Crystal; Symmetry; Case; Functional; Result
NiGa5; I4/mcm; -; DFT-r2SCAN; "one-dimensional rms displacement of Ni atoms at 298 K 0.084 Å; one-dimensional rms displacement of Ga atoms at 298 K 0.106 Å"
BaCa₂In₆O₁₂; P6̄, no. 174; -; DFT-r2SCAN; "clamped-ion dielectric permittivity ε(∞) 4.23; lattice contribution to the permittivity ε_latt 11.6; index of refraction 2.06; Δn 0.028; R (below E_g) 0.120; high-frequency polarizability α_∞ 34.2 Å³ per formula unit"
As₄Cu₂Mg₂Sr₃; P3̄m1, no. 164; -; DFT-r2SCAN; heat capacity per unit mass at constant volume and 298 K 0.353 kJ/(kg K)
B₆CdO₁₈SnSr₆; R3̄, no. 148; conduction electrons; r2SCAN with spin–orbit coupling; "maximum S²σ/τ at 300 K 3.1 ×10¹⁰ W/(m K² s); maximum S²σ/τ at 600 K 8.4 ×10¹⁰ W/(m K² s); maximum S²σ/τ at 900 K 15 ×10¹⁰ W/(m K² s)"